First-principles data

When a C atom (in C4H9AlO; bonded to 2 H and Al) of the adsorbed product of the step O-AlMe(OiPr)* + H → O-Al(OiPr)(CH2)* + H2 (earlier: AlMe2(OiPr) monomer binds at O-H and loses Me as CH4) on α-cristobalite SiO<sub>2</sub>(101) with 4.9 Q³ silanols/nm² (adsorbate coverage of 0.61 per nm²) is calculated with r²SCAN ΔSCF on r²SCAN+rVV10 geometries (remark: not checked against measurements; the product may have lower forms; about the mean of a spin-split line), the ΔBE(C 1s) vs. C bonded to 3 H and Al in AlMe2(OiPr)(g) is 0.45 eV, the initial-state part of the C 1s shift (relative to C bonded to 3 H and Al in gaseous AlMe2(OiPr)) is 0.69 eV and the final-state (screening) part of the C 1s shift (relative to C bonded to 3 H and Al in gaseous AlMe2(OiPr)) is -0.24 eV.